With DFT (r2SCAN), we obtain for cleavage along the (110) plane of zinc telluride (F4̄3m) (remark: this method missed its lab check; leaves out plastic flow and lattice trapping) a Griffith K_Ic for the least tough crack-front direction of 0.206 MPa m^0.5 and a Griffith fracture toughness K_Ic (max. over crack front orientations) of 0.222 MPa m^0.5.